First-principles data

PET-OMAD-S (machine-learned potential) gives Pd6TeS5 (R32) (remark: doubtful: the cell and its end members may not have kept one structure) an energy of mixing from PdTe and PdS in the P63/mmc structure of 35.70 meV/atom.